P substituting for Mo at the coincidence interface of tetragonal MoSi2(110) with Ti(0001) (one solute atom per 0.71 nm², matched at 4:9 surface cells, rotated by 0.1°, Ti strained by 2.8% and 2.5%) was studied in RPBE (remark: the same calculation in r2SCAN missed its lab check; an idealized interface, with no sites tried inside the Ti; the conductor would break within itself first), where its solute-induced change in the work of separation per solute atom in the Rice-Wang model, solute on the MoSi2 side after fracture (negative = embrittling) equals 0.48 eV. Within RPBE, Cu on a Si site at the Si-terminated NiSi2(111)/N-terminated TiN(111) coincidence interface (areal solute density 1/0.88 nm⁻², commensurate 7:12 surface cells, θ = 10.9°, ε(TiN) = -2.8%, -2.8%) (remark: the same calculation in r2SCAN missed its lab check; an idealized interface, with no sites tried inside the TiN; the conductor would break within itself first; the fracture surfaces are metastable) is found to have a solute-induced change in the work of separation per solute atom in the Rice-Wang model, solute on the NiSi2 side after fracture (negative = embrittling) of -0.53 eV. Within DFT-PBEsol, Ru at the Σ7 (321)[-111] symmetric tilt grain boundary in fcc Ir (one solute atom per 0.83 nm²) (remark: only its sign in r2SCAN was checked against measurements) is found to have a Rice-Wang strengthening energy per solute atom (positive = strengthening, negative = embrittling), solute in its most stable site on either fracture surface of -0.04 eV. In impurity at the coincidence-matched Ru(0001)/Ta(110) (bcc) heterointerface (solute coverage 1 atom per 0.76 nm², 6:5 coincidence cell, 19.5° rotation, Ta strained 0.2% and -1.8%) was studied in RPBE (remark: the same calculation in r2SCAN missed its lab check; an idealized interface, with no sites tried inside the Ta; the conductor would break within itself first), where its Rice-Wang change in work of separation per solute atom, solute on the Ta fracture surface (negative if embrittling) equals -1.30 eV. Within DFT-PBEsol, Ti replacing Mo at the (103)[010] STGB in C11b MoSi2 (one impurity atom per 0.99 nm²) (remark: not checked against measurements) is found to have a Rice-Wang strengthening energy per solute atom (positive = strengthening, negative = embrittling), solute in its most stable site on either fracture surface of -0.52 eV. Within RPBE, Mo replacing Si at the (114)[1-10] STGB in C11b WSi2 (one impurity atom per 0.82 nm²) (remark: not checked against measurements; the fracture surfaces are metastable) is found to have a Rice-Wang change in cleavage work per impurity atom (negative when embrittling), impurity left in place on cleavage of 0.75 eV. La at the Σ3 (111)[1-10] symmetric tilt grain boundary in bcc Mo (one solute atom per 0.69 nm²) was studied in RPBE (remark: only its sign in r2SCAN was checked against measurements), where its Rice-Wang change in cleavage work per impurity atom (negative when embrittling), impurity left in place on cleavage equals -1.17 eV. Ru at the Σ7 symmetric tilt GB with (321) boundary plane and [-111] rotation axis in fcc Cu (one impurity atom per 0.96 nm²) was studied in RPBE (remark: only its sign in r2SCAN was checked against measurements), where its Rice-Wang change in cleavage work per impurity atom (negative when embrittling), impurity left in place on cleavage equals 0.44 eV.